Relaxed structures from a DFT study of these cases:
- tetrakis(dimethylamido)hafnium adsorbed on a full inhibitor layer of aniline (bound by aniline → C6H6N* + ½ H2; 3.5 per nm²) on W(110), with half a layer of O in threefold hollows (2×1)
- the reaction Hf(NMe2)4 → C8H23HfN4* + H* (by C-H scission, on the surface's metal atoms; Hf(NMe2)4 = tetrakis(dimethylamido)hafnium) at a full inhibitor layer of aniline (bound by aniline → C6H6N* + ½ H2; 3.5 per nm²) on W(110), with half a layer of O in threefold hollows (2×1)
- the reaction Hf(NMe2)4 → Hf(NMe2)3* + NMe2* (Hf(NMe2)4 = tetrakis(dimethylamido)hafnium) at a full inhibitor layer of aniline (bound by aniline → C6H6N* + ½ H2; 3.5 per nm²) on W(110), with half a layer of O in threefold hollows (2×1)
- tetrakis(dimethylamido)hafnium adsorbed on a full inhibitor layer of aniline (bound by aniline → C6H6N* + ½ H2; 3.5 per nm²), less one molecule per cell, on W(110), with half a layer of O in threefold hollows (2×1)
- the reaction Hf(NMe2)4 → C8H23HfN4* + H* (by C-H scission, on the surface's metal atoms; Hf(NMe2)4 = tetrakis(dimethylamido)hafnium) at a full inhibitor layer of aniline (bound by aniline → C6H6N* + ½ H2; 3.5 per nm²), less one molecule per cell, on W(110), with half a layer of O in threefold hollows (2×1)
- the reaction Hf(NMe2)4 → Hf(NMe2)3* + NMe2* (Hf(NMe2)4 = tetrakis(dimethylamido)hafnium) at a full inhibitor layer of aniline (bound by aniline → C6H6N* + ½ H2; 3.5 per nm²), less one molecule per cell, on W(110), with half a layer of O in threefold hollows (2×1)
- the reaction [C6H6N]* + Hf(NMe2)4 → NMe2* + [C6H6N]Hf(NMe2)3 (Hf(NMe2)4 = tetrakis(dimethylamido)hafnium) at a full inhibitor layer of aniline (bound by aniline → C6H6N* + ½ H2; 3.5 per nm²), less one molecule per cell, on W(110), with half a layer of O in threefold hollows (2×1)

They can include metastable forms and reference structures, such as a clean host or a free molecule. Learned potentials proposed many of the starting structures, and made any amorphous part.

A slab (C44H60HfN10O12W96), relaxed in r2SCAN+rVV10 with the first 48 atoms held:
223
Lattice="13.7798 0 0 -3.9889 12.308 0 0 0 32.5" pbc="T T F"
W 4.714 0.513 6
W 11.604 0.513 6
W 0.363 1.538 6
W 7.253 1.538 6
W 2.901 2.564 6
W 9.791 2.564 6
W 5.439 3.59 6
W 12.329 3.59 6
W 1.088 4.615 6
W 7.978 4.615 6
W 3.626 5.641 6
W 10.516 5.641 6
W -0.725 6.667 6
W 6.165 6.667 6
W 1.813 7.692 6
W 8.703 7.692 6
W -2.538 8.718 6
W 4.351 8.718 6
W 0 9.744 6
W 6.89 9.744 6
W 2.538 10.77 6
W 9.428 10.77 6
W -1.813 11.795 6
W 5.077 11.795 6
W 0 0 8.235
W 6.89 0 8.235
W 2.538 1.026 8.235
W 9.428 1.026 8.235
W 5.077 2.051 8.235
W 11.967 2.051 8.235
W 0.725 3.077 8.235
W 7.615 3.077 8.235
W 3.264 4.103 8.235
W 10.154 4.103 8.235
W -1.088 5.128 8.235
W 5.802 5.128 8.235
W 1.45 6.154 8.235
W 8.34 6.154 8.235
W 3.989 7.18 8.235
W 10.879 7.18 8.235
W -0.363 8.205 8.235
W 6.527 8.205 8.235
W 2.176 9.231 8.235
W 9.066 9.231 8.235
W -2.176 10.257 8.235
W 4.714 10.257 8.235
W 0.363 11.282 8.235
W 7.253 11.282 8.235
W 4.715 0.515 10.469
W 11.606 0.515 10.468
W 0.355 1.53 10.488
W 7.245 1.53 10.489
W 2.878 2.566 10.456
W 9.768 2.565 10.455
W 5.427 3.596 10.489
W 12.318 3.596 10.488
W 1.09 4.618 10.47
W 7.979 4.617 10.469
W 3.619 5.632 10.491
W 10.509 5.633 10.489
W -0.748 6.669 10.456
W 6.142 6.667 10.456
W 1.801 7.698 10.489
W 8.691 7.698 10.488
W -2.537 8.72 10.469
W 4.353 8.72 10.469
W -0.007 9.735 10.489
W 6.883 9.735 10.489
W 2.515 10.77 10.454
W 9.406 10.77 10.455
W -1.825 11.801 10.488
W 5.065 11.801 10.487
W 4.959 2.167 12.612
W 11.85 2.165 12.609
W 1.333 6.27 12.612
W 8.222 6.267 12.61
W -2.293 10.371 12.611
W 4.597 10.371 12.609
W 6.802 0.019 12.75
W 2.563 1.014 12.681
W 9.455 1.013 12.681
W 0.774 3.066 12.749
W 7.664 3.065 12.75
W -1.062 5.117 12.681
W 5.827 5.116 12.684
W 4.039 7.166 12.749
W 10.928 7.168 12.748
W 2.201 9.22 12.682
W 9.091 9.217 12.681
W 0.411 11.27 12.747
W 7.303 11.268 12.748
W 13.691 0.017 12.753
W 3.175 4.121 12.759
W 10.063 4.119 12.755
W -0.452 8.227 12.756
W 6.439 8.222 12.755
O 0.971 1.323 13.884
O 7.863 1.323 13.884
O -0.896 3.414 13.86
O 5.994 3.413 13.864
O 4.237 5.428 13.891
O 11.125 5.426 13.883
O 2.371 7.518 13.861
O 9.259 7.514 13.861
O 0.612 9.534 13.89
O 7.5 9.528 13.886
O -1.257 11.62 13.861
O 5.634 11.618 13.861
N 1.9 3.88 14.486
N 8.8 3.872 14.49
N -1.723 7.985 14.483
N 5.17 7.984 14.483
N 1.542 12.098 14.475
N 8.438 12.075 14.484
H 4.925 0.55 14.792
H 11.822 0.524 14.81
H 1.304 4.644 14.811
H 8.199 4.631 14.818
H -2.325 8.741 14.817
H 4.567 8.746 14.801
H 11.261 3.197 15.375
H 7.636 7.364 15.401
H 0.758 7.479 15.408
H -2.874 11.46 15.392
H 4.013 11.474 15.37
H 4.359 3.319 15.451
C 2.231 3.086 15.634
C 9.13 3.067 15.627
C -1.361 7.186 15.618
C 5.505 7.204 15.638
C 1.885 11.326 15.631
C 8.777 11.284 15.629
C 10.452 2.729 15.921
C -0.023 6.947 15.935
C 3.211 11.024 15.94
C 10.104 10.991 15.946
C 3.556 2.824 15.982
C 6.83 6.908 15.96
H 0.172 2.746 16.117
H 10.379 6.799 16.142
H 7.078 2.843 16.198
H 3.45 6.951 16.187
H 6.725 11.009 16.174
H -0.165 11.091 16.207
C 1.198 2.535 16.397
C 8.102 2.573 16.434
C 11.415 6.598 16.39
C 4.477 6.714 16.447
C 7.752 10.776 16.432
C 0.863 10.851 16.456
C 10.731 1.844 16.961
C 3.84 1.97 17.047
C 0.302 6.062 16.961
C 7.115 6.079 17.045
C 3.505 10.207 17.029
C 10.396 10.15 17.019
H 11.762 1.585 17.181
H 1.346 5.871 17.192
H 4.874 1.769 17.308
H 8.149 5.853 17.287
H -2.348 9.926 17.256
H 4.54 9.975 17.259
C 11.747 5.72 17.411
C 1.489 1.683 17.452
C 8.388 1.699 17.473
C 4.769 5.896 17.528
C 8.051 9.947 17.503
C 1.164 10.05 17.547
C 9.701 1.31 17.725
C -0.699 5.426 17.684
C 2.812 1.382 17.772
C 6.088 5.559 17.822
C 9.373 9.614 17.79
C 2.485 9.706 17.827
H 0.679 1.227 18.01
H 10.962 5.245 17.988
H 7.579 1.293 18.07
H 3.961 5.495 18.13
H 7.246 9.533 18.1
H 0.361 9.67 18.169
H 9.921 0.609 18.523
H -0.439 4.719 18.465
H 3.036 0.702 18.586
H 9.601 8.95 18.615
H 6.312 4.904 18.656
H 2.718 9.062 18.668
H -1.394 8.188 18.863
H 1.96 4.063 19.041
H 10.202 3.652 19.431
H 11.892 3.162 19.6
H 1.86 5.716 19.676
H 11.1 7.464 19.831
C -1.744 8.023 19.894
H 0.979 8.151 19.868
C 1.915 4.663 19.964
C 10.991 3.422 20.162
H 0.818 2.24 20.307
H -1.958 9.009 20.336
H 2.866 4.507 20.496
H 10.661 2.52 20.703
N -0.782 7.288 20.674
N 0.777 4.304 20.78
C 0.472 7.993 20.833
N 11.238 4.53 21.056
H 9.238 5.219 21.094
C 0.804 2.911 21.178
H 0.337 8.977 21.306
Hf -0.764 5.433 21.482
H 1.161 7.423 21.471
H -0.088 2.656 21.765
H 1.684 2.67 21.793
C 10.039 4.902 21.78
H 9.645 4.069 22.381
H 10.238 5.734 22.464
N -0.62 5.709 23.505
H -1.513 7.608 23.517
H 0.341 3.874 23.867
C -1.103 6.874 24.215
C -0.032 4.747 24.41
H -0.298 7.366 24.782
H -1.892 6.615 24.938
H 0.818 5.175 24.964
H -0.757 4.389 25.157

A slab (C44H60HfN10O12W96), relaxed in r2SCAN+rVV10 with the first 48 atoms held:
223
Lattice="13.7798 0 0 -3.9889 12.308 0 0 0 32.5" pbc="T T F"
W 4.714 0.513 6
W 11.604 0.513 6
W 0.363 1.538 6
W 7.253 1.538 6
W 2.901 2.564 6
W 9.791 2.564 6
W 5.439 3.59 6
W 12.329 3.59 6
W 1.088 4.615 6
W 7.978 4.615 6
W 3.626 5.641 6
W 10.516 5.641 6
W -0.725 6.667 6
W 6.165 6.667 6
W 1.813 7.692 6
W 8.703 7.692 6
W -2.538 8.718 6
W 4.351 8.718 6
W 0 9.744 6
W 6.89 9.744 6
W 2.538 10.77 6
W 9.428 10.77 6
W -1.813 11.795 6
W 5.077 11.795 6
W 0 0 8.235
W 6.89 0 8.235
W 2.538 1.026 8.235
W 9.428 1.026 8.235
W 5.077 2.051 8.235
W 11.967 2.051 8.235
W 0.725 3.077 8.235
W 7.615 3.077 8.235
W 3.264 4.103 8.235
W 10.154 4.103 8.235
W -1.088 5.128 8.235
W 5.802 5.128 8.235
W 1.45 6.154 8.235
W 8.34 6.154 8.235
W 3.989 7.18 8.235
W 10.879 7.18 8.235
W -0.363 8.205 8.235
W 6.527 8.205 8.235
W 2.176 9.231 8.235
W 9.066 9.231 8.235
W -2.176 10.257 8.235
W 4.714 10.257 8.235
W 0.363 11.282 8.235
W 7.253 11.282 8.235
W 4.715 0.514 10.468
W 11.605 0.513 10.468
W 0.356 1.53 10.489
W 7.245 1.53 10.489
W 2.878 2.565 10.457
W 9.768 2.564 10.455
W 5.427 3.595 10.49
W 12.318 3.595 10.488
W 1.089 4.617 10.47
W 7.979 4.616 10.469
W 3.619 5.632 10.491
W 10.509 5.633 10.489
W -0.748 6.668 10.457
W 6.141 6.666 10.456
W 1.801 7.698 10.489
W 8.691 7.698 10.488
W -2.537 8.719 10.469
W 4.353 8.719 10.469
W -0.007 9.735 10.49
W 6.883 9.734 10.49
W 2.515 10.77 10.455
W 9.405 10.769 10.456
W -1.825 11.8 10.488
W 5.065 11.8 10.488
W 4.958 2.167 12.612
W 11.849 2.165 12.609
W 1.333 6.27 12.613
W 8.222 6.268 12.61
W -2.293 10.371 12.611
W 4.596 10.371 12.609
W 2.562 1.014 12.682
W 9.454 1.013 12.682
W 0.774 3.066 12.75
W -1.063 5.117 12.682
W 5.826 5.116 12.685
W 10.929 7.169 12.75
W 2.2 9.22 12.683
W 9.09 9.218 12.683
W 0.411 11.27 12.748
W 7.302 11.268 12.748
W 6.801 0.018 12.751
W 13.69 0.015 12.754
W 7.664 3.065 12.75
W 3.174 4.119 12.761
W 10.063 4.116 12.755
W 4.039 7.167 12.75
W -0.452 8.225 12.759
W 6.439 8.22 12.757
O 0.969 1.322 13.883
O 7.861 1.322 13.885
O -0.897 3.413 13.862
O 5.994 3.412 13.865
O 4.234 5.428 13.891
O 11.122 5.425 13.881
O 2.37 7.517 13.863
O 9.258 7.513 13.863
O 0.61 9.534 13.892
O 7.497 9.527 13.886
O -1.257 11.619 13.863
O 5.634 11.617 13.861
N 1.901 3.875 14.488
N 8.799 3.871 14.49
N -1.723 7.981 14.487
N 5.169 7.984 14.485
N 1.541 12.098 14.475
N 8.436 12.076 14.484
H 11.823 0.528 14.81
H 4.926 0.553 14.793
H 1.309 4.641 14.817
H 8.201 4.633 14.817
H -2.32 8.738 14.825
H 4.571 8.749 14.803
H 11.258 3.188 15.377
H 7.632 7.344 15.4
H 0.759 7.479 15.414
H -2.878 11.441 15.389
H 4.016 11.479 15.364
H 4.361 3.317 15.452
C 2.233 3.077 15.634
C 9.127 3.07 15.631
C -1.359 7.175 15.617
C 5.5 7.203 15.641
C 1.888 11.333 15.635
C 8.771 11.284 15.631
C 10.447 2.731 15.929
C -0.021 6.94 15.935
C 3.216 11.038 15.943
C 10.096 10.98 15.946
C 3.559 2.819 15.982
C 6.822 6.896 15.962
H 0.176 2.729 16.116
H 10.381 6.774 16.133
H 7.074 2.858 16.203
H 3.443 6.97 16.192
H 6.717 11.028 16.179
H -0.16 11.101 16.218
C 1.202 2.52 16.395
C 8.097 2.587 16.442
C 11.419 6.575 16.382
C 7.743 10.787 16.436
C 4.468 6.725 16.453
C 0.869 10.866 16.468
C 10.723 1.86 16.982
C 3.846 1.962 17.043
C 0.306 6.045 16.952
C 7.101 6.068 17.049
C 10.382 10.14 17.021
C 3.515 10.236 17.043
H 11.754 1.599 17.204
H 1.351 5.857 17.184
H 4.881 1.763 17.304
H 8.133 5.833 17.29
H -2.364 9.908 17.258
H 4.551 10.01 17.272
C 1.496 1.666 17.447
C 11.752 5.686 17.393
C 8.38 1.726 17.492
C 4.753 5.908 17.536
C 8.035 9.958 17.508
C 1.176 10.083 17.571
C -0.693 5.395 17.666
C 9.692 1.339 17.752
C 2.819 1.369 17.766
C 6.071 5.559 17.829
C 9.355 9.615 17.795
C 2.498 9.748 17.852
H 0.687 1.205 18.004
H 10.967 5.199 17.96
H 7.569 1.329 18.093
H 3.943 5.515 18.14
H 7.228 9.552 18.107
H 0.376 9.712 18.201
H -0.432 4.681 18.439
H 9.909 0.649 18.56
H 3.046 0.687 18.578
H 9.578 8.952 18.621
H 6.29 4.904 18.664
H 2.736 9.121 18.704
H -1.345 8.136 18.756
H 1.917 3.967 19.055
H 10.129 3.712 19.52
H 11.835 3.251 19.608
H 1.828 5.63 19.66
H 1.04 7.979 19.698
H 11.13 7.519 19.773
C -1.687 8.032 19.798
C 1.866 4.581 19.967
C 10.95 3.471 20.212
H -1.843 9.044 20.203
H 0.767 2.179 20.332
H 2.809 4.425 20.515
N -0.75 7.28 20.593
H 10.66 2.543 20.73
C 0.549 7.913 20.681
N 0.713 4.247 20.775
N 11.208 4.551 21.14
H 0.484 8.931 21.095
C 0.734 2.86 21.194
H 9.196 5.191 21.284
H 1.218 7.344 21.342
Hf -0.777 5.461 21.47
H -0.168 2.611 21.765
H 1.604 2.629 21.828
C 10.029 4.862 21.924
H 9.675 3.989 22.493
H 10.239 5.661 22.64
N -0.616 5.803 23.477
H -0.928 7.876 23.455
H -0.254 3.768 23.873
C -0.73 7.071 24.165
C -0.331 4.724 24.399
H 0.191 7.321 24.716
H 0.618 4.879 24.936
H -1.549 7.062 24.902
H -1.121 4.618 25.158

A slab (C36H36N6O12W96), relaxed in r2SCAN+rVV10 with the first 48 atoms held:
186
Lattice="13.7798 0 0 -3.9889 12.308 0 0 0 27.5" pbc="T T F"
W 4.714 0.513 6
W 11.604 0.513 6
W 0.363 1.538 6
W 7.253 1.538 6
W 2.901 2.564 6
W 9.791 2.564 6
W 5.439 3.59 6
W 12.329 3.59 6
W 1.088 4.615 6
W 7.978 4.615 6
W 3.626 5.641 6
W 10.516 5.641 6
W -0.725 6.667 6
W 6.165 6.667 6
W 1.813 7.692 6
W 8.703 7.692 6
W -2.538 8.718 6
W 4.351 8.718 6
W 0 9.744 6
W 6.89 9.744 6
W 2.538 10.77 6
W 9.428 10.77 6
W -1.813 11.795 6
W 5.077 11.795 6
W 0 0 8.235
W 6.89 0 8.235
W 2.538 1.026 8.235
W 9.428 1.026 8.235
W 5.077 2.051 8.235
W 11.967 2.051 8.235
W 0.725 3.077 8.235
W 7.615 3.077 8.235
W 3.264 4.103 8.235
W 10.154 4.103 8.235
W -1.088 5.128 8.235
W 5.802 5.128 8.235
W 1.45 6.154 8.235
W 8.34 6.154 8.235
W 3.989 7.18 8.235
W 10.879 7.18 8.235
W -0.363 8.205 8.235
W 6.527 8.205 8.235
W 2.176 9.231 8.235
W 9.066 9.231 8.235
W -2.176 10.257 8.235
W 4.714 10.257 8.235
W 0.363 11.282 8.235
W 7.253 11.282 8.235
W 9.776 2.567 10.437
W 9.403 10.775 10.448
W 4.713 0.509 10.462
W 11.604 0.511 10.469
W 0.352 1.533 10.491
W 7.254 1.539 10.497
W 2.873 2.565 10.454
W 5.413 3.595 10.48
W 12.33 3.591 10.485
W 1.095 4.616 10.469
W 7.955 4.628 10.468
W 3.631 5.626 10.499
W 10.487 5.639 10.482
W -0.75 6.663 10.456
W 6.158 6.661 10.492
W 1.805 7.696 10.485
W 8.696 7.7 10.498
W -2.539 8.714 10.464
W 4.348 8.716 10.466
W -0.006 9.733 10.488
W 6.88 9.733 10.492
W 2.525 10.775 10.464
W -1.825 11.797 10.485
W 5.067 11.804 10.498
W 4.938 2.145 12.579
W 11.858 2.169 12.622
W 10.046 4.148 12.625
W 1.336 6.262 12.606
W -2.294 10.369 12.602
W 4.6 10.364 12.637
W 13.696 0.02 12.736
W 2.557 1.013 12.679
W 9.466 1.029 12.691
W 7.654 3.013 12.681
W -1.054 5.113 12.681
W 10.909 7.168 12.748
W -0.458 8.219 12.746
W 6.43 8.283 12.709
W 2.183 9.225 12.671
W 9.095 9.202 12.678
W 7.296 11.273 12.744
W 6.802 0.005 12.783
W 0.782 3.078 12.753
W 3.193 4.138 12.789
W 5.862 5.114 12.783
W 8.259 6.181 12.77
W 4.039 7.152 12.755
W 0.413 11.278 12.754
O 6.009 3.29 13.834
O 2.362 7.518 13.848
O 0.969 1.323 13.879
O 7.868 1.38 13.892
O -0.912 3.411 13.862
O 11.109 5.391 13.85
O 9.288 7.563 13.921
O 0.603 9.524 13.881
O 7.526 9.546 13.887
O -1.265 11.611 13.86
O 5.631 11.64 13.875
O 4.218 5.456 13.96
N 5.04 8.272 14.399
N 8.416 12.155 14.448
N 1.901 3.862 14.505
N 7.138 5.677 14.52
N -1.729 7.988 14.467
H 4.306 8.997 14.502
N 1.54 12.076 14.495
H 11.776 0.62 14.682
H 4.962 0.559 14.804
H 1.312 4.63 14.83
H -2.345 8.745 14.77
H 6.623 6.425 14.977
H 9.6 4.717 15.16
H -2.952 11.26 15.301
H 4.299 2.939 15.36
H 0.723 7.301 15.361
H 3.987 11.613 15.531
C 2.17 3.035 15.641
C 7.491 4.768 15.569
C -1.407 7.222 15.633
C 8.789 4.293 15.736
C 1.861 11.322 15.674
C 8.729 11.52 15.686
C 5.272 7.854 15.762
H 7.313 8.522 15.847
C 3.453 2.572 15.928
C -0.089 6.884 15.942
H 3.26 7.149 15.978
C 10.013 11.065 15.986
H -0.199 10.927 16.101
C 3.182 11.147 16.087
H 0.107 3.005 16.224
H 10.317 7.054 16.216
H 5.491 4.732 16.338
C 6.502 8.054 16.391
C 0.823 10.783 16.435
H 6.719 11.747 16.404
C 1.104 2.648 16.459
C 6.498 4.348 16.456
C 11.339 6.789 16.465
C 4.212 7.286 16.476
C 7.718 11.395 16.644
C 9.078 3.354 16.726
H 10.097 2.998 16.833
C 3.655 1.684 16.983
C 0.182 6.069 17.038
H 4.656 1.324 17.193
C 3.457 10.414 17.239
C 10.267 10.45 17.207
H 1.21 5.803 17.264
H -2.509 10.102 17.428
C 1.312 1.765 17.507
C 6.793 3.432 17.452
H 4.487 10.271 17.549
C 8.079 2.908 17.577
C 11.618 5.984 17.561
C 1.105 10.056 17.582
C 6.669 7.661 17.716
C 2.587 1.266 17.764
C -0.851 5.604 17.841
C 4.386 6.92 17.801
C 7.988 10.809 17.871
C 2.423 9.865 17.986
H 0.47 1.436 18.105
H 6.007 3.113 18.128
H 10.803 5.631 18.181
H 7.632 7.809 18.19
H 0.293 9.619 18.154
C 9.26 10.318 18.154
H 8.297 2.173 18.342
H 3.557 6.488 18.35
C 5.616 7.101 18.426
H 2.745 0.558 18.57
H 7.194 10.716 18.603
H -0.637 4.957 18.683
H 2.644 9.283 18.873
H 9.466 9.853 19.11
H 5.752 6.801 19.457

A slab (C44H60HfN10O12W96), relaxed in r2SCAN+rVV10 with the first 48 atoms held:
223
Lattice="13.7798 0 0 -3.9889 12.308 0 0 0 32.5" pbc="T T F"
W 4.714 0.513 6
W 11.604 0.513 6
W 0.363 1.538 6
W 7.253 1.538 6
W 2.901 2.564 6
W 9.791 2.564 6
W 5.439 3.59 6
W 12.329 3.59 6
W 1.088 4.615 6
W 7.978 4.615 6
W 3.626 5.641 6
W 10.516 5.641 6
W -0.725 6.667 6
W 6.165 6.667 6
W 1.813 7.692 6
W 8.703 7.692 6
W -2.538 8.718 6
W 4.351 8.718 6
W 0 9.744 6
W 6.89 9.744 6
W 2.538 10.77 6
W 9.428 10.77 6
W -1.813 11.795 6
W 5.077 11.795 6
W 0 0 8.235
W 6.89 0 8.235
W 2.538 1.026 8.235
W 9.428 1.026 8.235
W 5.077 2.051 8.235
W 11.967 2.051 8.235
W 0.725 3.077 8.235
W 7.615 3.077 8.235
W 3.264 4.103 8.235
W 10.154 4.103 8.235
W -1.088 5.128 8.235
W 5.802 5.128 8.235
W 1.45 6.154 8.235
W 8.34 6.154 8.235
W 3.989 7.18 8.235
W 10.879 7.18 8.235
W -0.363 8.205 8.235
W 6.527 8.205 8.235
W 2.176 9.231 8.235
W 9.066 9.231 8.235
W -2.176 10.257 8.235
W 4.714 10.257 8.235
W 0.363 11.282 8.235
W 7.253 11.282 8.235
W 2.867 2.56 10.446
W 4.347 8.707 10.45
W 2.522 10.777 10.449
W 4.714 0.513 10.457
W 11.596 0.511 10.506
W 0.333 1.542 10.498
W 7.265 1.534 10.498
W 9.791 2.549 10.465
W 5.417 3.593 10.466
W 12.331 3.591 10.5
W 1.084 4.615 10.462
W 7.959 4.624 10.456
W 3.625 5.622 10.488
W 10.497 5.649 10.469
W -0.748 6.673 10.454
W 6.155 6.659 10.49
W 1.804 7.696 10.483
W 8.695 7.699 10.506
W -2.532 8.716 10.465
W -0.003 9.743 10.486
W 6.887 9.738 10.499
W 9.408 10.776 10.452
W -1.824 11.8 10.488
W 5.069 11.795 10.482
W 4.929 2.158 12.561
W 10.026 4.164 12.594
W 1.332 6.262 12.607
W -2.273 10.362 12.619
W 4.606 10.364 12.573
W 13.722 0 12.716
W 2.56 1.013 12.68
W 7.627 3.027 12.667
W 0.751 3.056 12.749
W 3.183 4.141 12.741
W -1.061 5.093 12.673
W -0.432 8.217 12.744
W 6.407 8.275 12.714
W 2.195 9.235 12.66
W 9.105 9.188 12.668
W 0.417 11.291 12.741
W 6.824 0.03 12.768
W 9.484 1.053 12.805
W 11.854 2.104 12.783
W 5.846 5.12 12.771
W 8.277 6.173 12.758
W 4.019 7.161 12.751
W 10.947 7.2 12.774
W 7.332 11.27 12.798
O 6.008 3.309 13.834
O 11.107 5.417 13.82
O 2.334 7.524 13.847
O 0.989 1.332 13.91
O 7.816 1.411 13.914
O -0.874 3.452 13.932
O 4.194 5.434 13.929
O 9.292 7.548 13.92
O 7.51 9.5 13.893
O 0.624 9.565 13.877
O 5.611 11.529 13.88
O -1.254 11.607 13.877
N 1.861 4.004 14.446
N 4.992 8.177 14.44
H 9.46 3.704 14.542
N 7.037 5.819 14.472
N -1.634 7.95 14.508
H 4.351 8.975 14.522
N 1.558 12.134 14.487
N 10.504 1.804 14.623
H 1.187 4.756 14.619
N 8.662 11.97 14.628
H 4.939 0.615 14.703
H 6.549 6.65 14.793
H -2.087 8.816 14.804
H 12.442 0.625 14.879
H 4.04 2.559 15.148
C 10.088 3.073 15.214
H 3.854 10.917 15.304
H 8.886 9.383 15.446
H 10.942 3.662 15.556
C 9.452 11.46 15.636
H 6.701 12.182 15.569
C 2.225 3.539 15.726
C 7.451 5.209 15.713
C -1.086 7.372 15.718
C 1.836 11.519 15.73
C 10.453 0.9 15.799
H 9.243 6.365 15.78
C 5.119 7.719 15.802
H 0.54 8.774 15.823
H 11.213 5.841 15.908
H 3.166 6.827 15.869
C 9.554 10.079 15.928
C 3.389 2.811 15.976
H 9.388 2.918 16.041
H 5.668 4.059 15.978
H 7.076 8.531 16.023
C 3.05 10.899 16.03
H 9.427 0.92 16.185
H 0.312 1.102 16.336
C 8.632 5.646 16.312
C 0.027 7.965 16.326
C 6.614 4.342 16.412
C -1.727 6.321 16.382
C 4.066 7.043 16.429
C 0.422 0.03 16.46
C 6.271 8.009 16.527
H -0.09 12.053 16.475
H 11.126 1.264 16.589
H 0.507 4.455 16.628
C 0.856 11.589 16.726
C 1.417 3.894 16.814
C 10.518 9.599 16.818
H 10.582 8.53 16.989
C 3.756 2.487 17.275
C 3.257 10.336 17.285
C -2.544 11.848 17.277
H 4.676 1.939 17.438
H 6.942 10.371 17.429
C -2.349 10.466 17.435
H 4.189 9.824 17.488
C 8.988 5.198 17.576
C -1.288 5.904 17.635
C 0.46 7.539 17.577
H 5.786 11.684 17.644
C 6.985 3.886 17.671
H 2.086 0.251 17.787
C 4.184 6.663 17.758
C 6.387 7.618 17.855
H 9.903 5.56 18.027
H 1.322 8.02 18.021
H -1.535 10.08 18.033
C 1.092 11.083 17.994
C 1.792 3.578 18.109
H 11.986 5.079 18.126
H 6.323 3.218 18.21
H 3.368 6.123 18.225
C -0.204 6.52 18.249
C 6.479 11.026 18.176
C 8.172 4.305 18.259
C 2.294 10.44 18.28
C 2.974 2.881 18.352
H 7.304 7.838 18.389
C 5.343 6.947 18.478
H 5.883 10.383 18.84
Hf 9.331 11.005 18.821
H 0.333 11.18 18.764
H 1.164 3.896 18.934
N 7.477 11.772 18.92
H 10.34 1.239 19.097
H 0.155 1.472 19.185
H 8.448 3.953 19.247
H 0.131 6.199 19.228
H 11.026 8.417 19.263
H 2.477 10.023 19.263
H 3.293 2.665 19.366
H 5.437 6.629 19.51
H 9.758 7.23 19.598
C 10.861 0.502 19.724
N 9.146 9.242 19.793
C 10.161 8.208 19.894
C 0.543 1.141 20.155
H 1.591 1.457 20.21
H 11.613 1.02 20.318
N -3.58 12.016 20.317
H 10.115 0.079 20.413
H 7.642 7.948 20.537
H 7.244 9.677 20.59
C 8.051 8.954 20.706
H -0.013 1.686 20.933
H 10.523 8.112 20.928
C -3.066 11.567 21.591
H -3.187 10.489 21.691
H -1.999 11.808 21.699
H 8.396 8.991 21.751
H -3.593 12.053 22.425
